MACE-MPA-0 (machine-learned potential) gives Sc₃InGa₂N₆ (Cm) (+1.5% biaxial strain in the (001) plane) a strain-induced change in total energy of 4.014 meV atom⁻¹ and a mean biaxial stress (tension positive) of 3.704 GPa.
MACE-MPA-0 (machine-learned potential) gives MgCdCu₂O₄ (Pm) a wavenumber of the lowest-lying optical phonon at the Brillouin zone centre (negative if imaginary) of 65.71 cm-1.
PBEsol gives strontium metaniobate (P4/mmm) (+0.75% biaxial strain in the (001) plane) a lattice strain Δd/d0 of the (001) planes of -0.395 %.
PET-OMAD-S (machine-learned potential) gives Ge₅STe₄ (Cm) (-1.2% biaxial strain in the (001) plane) a volume per atom of 24.6 Å³ per atom.